{"formula": "Fe₂Co₃Ga", "sg": "Cmmm", "xc": "vdW-DF-cx", "theoretical VBM–CBM gap [eV]": 0.0}
{"formula": "Ti2Co3NiAl10", "sg": "Amm2", "case": "-0.8% uniaxial strain along [010]", "xc": "r2SCAN meta-GGA", "theoretical VBM–CBM gap [eV]": 0.0}
{"formula": "ZrCrIr₆", "sg": "P4/mmm", "case": "with the lattice vectors of TaCrIr₆", "xc": "MS0", "theoretical VBM–CBM gap [eV]": 0.0}
{"formula": "ZrTa₂Si₂", "sg": "P4/mbm", "xc": "r2SCAN-L", "theoretical VBM–CBM gap [eV]": 0.0}
{"formula": "Cs2SiF6", "sg": "Fm-3m", "xc": "evGW@r2SCAN", "theoretical VBM–CBM gap [eV]": 12.4}
{"formula": "Na₂ZnBr₂I₂", "sg": "P1", "xc": "HSE06 hybrid DFT", "theoretical VBM–CBM gap [eV]": 4.5}
{"formula": "YbI2", "sg": "Pnma", "xc": "DD-r2SCANH", "remark": "4f levels left out", "theoretical VBM–CBM gap [eV]": 5.1}
{"formula": "FeTi2Si2", "sg": "P4/mbm", "case": "+0.5% biaxial strain in the (100) plane", "xc": "BEEF-vdW", "theoretical VBM–CBM gap [eV]": 0.0}